- CoTiO3 in R-3: r2SCAN+D4, with HSE06's ε∞ static k value 20.4 [measured: static permittivity 19.5 (ceramic, microwave frequency)]